First-principles data

crystal & symmetry & case & method & calculated smallest direct gap [eV] \\
\hline
ordered Hf0.25Ti0.75O2 & C2/m & +3.6% shear strain between [001] and [010] & GGA-PBE & 1.899 \\